| formula | space group | system | method | remark | result |
|---|---|---|---|---|---|
| HfO2 | Pca21 | interstitial Si, in the lowest form on its migration path | PBEsol | a rival form or path lies close; not checked against measurements | minimum eigenvalue of the elastic dipole tensor P(q = +4), electron chemical potential at the VBM (positive for a defect that expands the host) 9.1 eV; P2 (principal elastic dipole components ordered P1 ≤ P2 ≤ P3, positive = expansive), q = +4, EF = E_VBM 17.2 eV; largest principal elastic dipole component, q = +4, Fermi level referenced to and set at the VBM (positive sign for lattice dilation) 40.9 eV |
| 4H-SiC | P6₃mc | Nᵢ-Oᵢ associate, most stable geometry for each charge state | r2SCAN | not checked against measurements | minimum eigenvalue of the elastic dipole tensor P(q = +2), electron chemical potential at the VBM (positive for a defect that expands the host) 12.0 eV; P2 (principal elastic dipole components ordered P1 ≤ P2 ≤ P3, positive = expansive), q = +2, EF = E_VBM 14.0 eV; largest principal elastic dipole component, q = +2, Fermi level referenced to and set at the VBM (positive sign for lattice dilation) 48.4 eV |